formula  space group  case  functional  remark  result
Si(100)-(2×1), with one OH and one H on each dimer, and every OH on the same side of the row  -  surface Si atom (bonded to 3 Si, and to Si of the adsorbate; 1.6 Å below the adsorbate-free surface's top heavy atom) beside reacted SiF2 (turned into F2HOSi (with OH from the slab, on Si)), coverage 0.85 per nm²  r²SCAN on r²SCAN+rVV10 geometries  the surface is metastable, as it has a lower form; other products may be lower  Bader charge of Si (ground state) 0.03 e; Bader charge of Si (with the core hole, counting its charge) -1.55 e
clean TiN(100) slab  -  Si atom (in Cl3Si; bonded to 3 Cl, and to Ti of the surface) of the adsorbed product of the step SiCl3* → SiCl2* + Cl* (earlier: Si2Cl6 dissociates at its bond to SiCl3; SiCl3 = trichlorosilyl), coverage 0.86 per nm²  r²SCAN on r²SCAN+rVV10 geometries  the program warned about the relaxation's electronic state; the product may have lower forms  Bader charge of Si (ground state) 1.59 e; Bader charge of Si (with the core hole, counting its charge) 1.10 e; adsorbate's gain of Bader electrons with the core hole (which overstates the charge transfer) 0.79
clean Pd(111)  -  Si atom (in C3H9Si; bonded to 3 C, and to Pd of the surface) of reacted SiHMe3 (split into C3H9Si (on Pd) and H (on Pd)), coverage 0.95 per nm²  r²SCAN on r²SCAN+rVV10 geometries  other products may be lower  Bader charge of Si (ground state) 2.55 e; Bader charge of Si (with the core hole, counting its charge) 1.46 e; adsorbate's gain of Bader electrons with the core hole (which overstates the charge transfer) 1.03
fluorinated monoclinic ZrO2(001), with 7.5 bridging F per nm²  -  Si atom (in C3H9Si; bonded to 3 C, and to O of the surface) of reacted SiMe3Cl (split into C3H9Si (on O) and Cl (on Zr)), coverage 0.93 per nm²  r²SCAN on r²SCAN+rVV10 geometries  other products may be lower  Bader charge of Si (ground state) 2.88 e; Bader charge of Si (with the core hole, counting its charge) 2.10 e; adsorbate's gain of Bader electrons with the core hole (which overstates the charge transfer) 0.25
hexagonal La₂O₃  -  silicon–aluminum complex (Si_La–Al_La), charge -1, atom: Si with 3 O at 1.72 to 1.79 Å, part of the defect  r²SCAN  -  Bader charge of Si (ground state) 1.79 e
cubic Ag  Fm-3m  vacancy-mediated migration of silicon, on Ag's site, paired with a vacancy of Ag  r²SCAN  -  Bader charge of Si (in the lowest state) 0.02 e; magnetic moment of Si (in the lowest state) 0 μB; relaxation volume (in the lowest state) -8.9 Å³; shortest Si-Ag distance (in the lowest state) 2.80 Å
clean β-Si₃N₄(0001) surface  -  surface Si atom (bonded to 3 N, and to Cl of the adsorbate; 0.3 Å below the adsorbate-free surface's top heavy atom) beside intact adsorbed Cl2, coverage 0.67 per nm²  r²SCAN on r²SCAN+rVV10 geometries  the surface is metastable, as it has a lower form; at best metastable, as a reacted form is lower  Bader charge of Si (ground state) 2.97 e; Bader charge of Si (with the core hole, counting its charge) 2.75 e
m-HfO₂  -  silicon–silicon complex (Si_Hf–Si_Hf), charge -2, atom: Si with 4 O at 1.66 to 1.72 Å, part of the defect  r²SCAN  -  Bader charge of Si (ground state) 3.15 e